Simulation summary

GGA-PBE predicts that Li5Cu2O7(O2)3 (P1) has a calculated energy band gap of 0.00 eV.
HSE predicts that LuAcO3 (Imma) has a mean atomic volume of 15.4 Å³ per atom.
r²SCAN gives SmAg4In2 (I4/mmm) a mean atomic volume of 20.7 Å³ per atom.
r²SCAN+rVV10 predicts that CsTaSe3 (Cmc21) has a density of 6.06 g/cm3, a decomposition energy (negative if stable) of -38 meV/atom and an E_coh of 4.62 eV atom⁻¹.
HSE gives Na2LiPS4 (I-4) a mean atomic volume of 21.5 Å³ per atom.
r²SCAN gives Na2Cu2ZnTe3 (P63mc) a modulus of elasticity in shear of 20 GPa and a Young's modulus E of 51 GPa.
r²SCAN+D4 gives YNbN2I2 (P21/m) a calculated energy band gap of 2.04 eV.
r²SCAN gives Ni3In2 (Pnma) a mean atomic volume of 14.9 Å³ per atom.
HSE gives TlAgCd2Te3 (R3m) a calculated energy band gap of 0.35 eV.
r²SCAN+rVV10 gives Ra2Bi4O7I2 (P1) a formation enthalpy of -1.71 eV atom⁻¹.
r²SCAN+U fit to orders, mean field predicts that calcite-type vanadium borate (transition: Curie) has a mean-field Curie temperature from energy mapping of 79 K.
r²SCAN predicts that SrFeAsF (P4/nmm) has a mean atomic volume of 18.4 Å³ per atom.
r²SCAN+U, with Eu²⁺ and U = 5 eV predicts that EuMg(CO3)2 (Pmc21) has an electronic band gap from Hubbard-corrected r2SCAN with 4f states included of 2.36 eV.
r²SCAN predicts that LiInTe2 (I4/mcm) has a mean atomic volume of 30.1 Å³ per atom.
As measured, WO3 (P21/c) has a bulk modulus of 27 GPa. r²SCAN+rVV10 predicts that WO3 (I222) has a compression modulus of 53 GPa.
r²SCAN gives RbNaSi2H6 (R-3) a density of 1.70 g/cm3, a decomposition energy (negative if stable) of 43 meV/atom and an E_coh of 2.63 eV atom⁻¹.
GGA-PBE predicts that LiBaSb (P63/mmc) has a density of 4.58 g/cm3, a decomposition energy (negative if stable) of -89 meV/atom and an E_coh of 3.03 eV atom⁻¹.
r²SCAN predicts that Na3Au2O4F (C2/m) has an ion-clamped dielectric constant (r²SCAN) of 3.89.
r²SCAN+rVV10 predicts that silver pyrovanadate (R-3) has a density of 4.14 g/cm3, a decomposition energy (negative if stable) of 240 meV/atom and an E_coh of 4.54 eV atom⁻¹.
r²SCAN predicts that delafossite palladium cobaltate has a formation enthalpy of -1.07 eV atom⁻¹.
HSE gives Bi2ThO4F2 (I4/mmm) a calculated energy band gap of 3.74 eV.
GGA-PBE predicts that Sr2BN2Cl (R-3m) has a formation enthalpy of -1.49 eV atom⁻¹.
r²SCAN gives CsTi2F9 (P4/mmm) a mean atomic volume of 20.8 Å³ per atom.
r²SCAN+U gives Cr2OsO6 (P42/mnm) a formation enthalpy of -1.86 eV atom⁻¹.